[r2SCAN+U+rVV10] MnCu2K2Cl6 (C2/m): number of electrons in occupied 3p states per Cl atom = 5.7, VBM-referenced center of mass of the occupied Cl 3p partial DOS = -3.79 eV
[r²SCAN] PbAgCs2F6 (Fm-3m): number of electrons in occupied 6p states per Pb atom = 0.7, occupied Pb 6p band centre relative to E_F = -5.11 eV, number of electrons in occupied 2p states per F atom = 5.7, occupied F 2p band centre relative to E_F = -3.87 eV